Calculated properties

Task: estimate the DFT-LDA result for M'-type yttrium tantalate (under biaxial strain of -3% in the (100) plane).
Answer: electron band mass 1.52 mₑ

Task: estimate the GGA-PBEsol result for TiBa<sub>3</sub>O<sub>5</sub> in I4/mcm.
Answer: electron band mass 1.35 mₑ

Q: What does PBE+D3 give for Ga3AlN2As2 in Cmm2 (+2% biaxial strain in the (001) plane) (remark: doubtful)?
A: The N(E) within ~0.2 eV of E<sub>F</sub> is 0.096 states/eV per atom.

Q: What does vdW-DF-cx give for a 2D sheet of cesium fluoride (with the lattice vectors of TlF)?
A: The E<sub>vac</sub> − E<sub>VBM</sub> is 4.1 eV.

Task: estimate the DFT-LDA result for a 2D sheet of AsSbSeTe<sub>2</sub>.
Answer: E<sub>form</sub> -0.1 eV/atom

Q: What does GGA-PBEsol give for YBe<sub>2</sub>N<sub>2</sub>Cl in P-6m2 (remark: doubtful)?
A: The directionally averaged hole effective mass (harmonic mean) is 1.183 mₑ.

Q: What does GGA-PBEsol give for Nb<sub>2</sub>TaK<sub>3</sub>O<sub>9</sub> in Cmmm ([010] axis strained uniaxially by -1%) (remark: doubtful)?
A: The directionally averaged hole effective mass (harmonic mean) is 1.434 mₑ.

Q: What does GGA-PBEsol give for Ga<sub>2</sub>Al<sub>3</sub>YN<sub>6</sub> in P3m1 (under biaxial strain of -2.4% in the (0001) plane) (remark: without LO-TO splitting)?
A: The highest optical phonon frequency at Γ is 772 cm⁻¹.

Task: estimate the GW (G0W0 from PBE) result for Ga<sub>2</sub>AlP<sub>3</sub> in I-4m2 (under biaxial strain of +1% in the (001) plane).
Answer: calculated band gap 2.1 eV

Task: estimate the GGA-PBEsol result for hafnium germanate in Cmmm (-2.4% (010) biaxial strain, out-of-plane dimension fixed).
Answer: lowest zone-center optical phonon frequency (negative if imaginary) 67.10 cm⁻¹, relative permittivity ε<sub>r</sub> (electronic contribution, averaged over directions) 4.542 and polarization-averaged long-wavelength refractive index 2.131

Q: What does GGA-PBE give for Cu8O3S in P-42m (+2% uniaxial strain along [110])?
A: The electron band mass is 0.36 mₑ.

Q: What does PBE+D3(BJ) give for tungsten triselenide in P4/ncc?
A: The directionally averaged hole effective mass (harmonic mean) is 0.575 mₑ.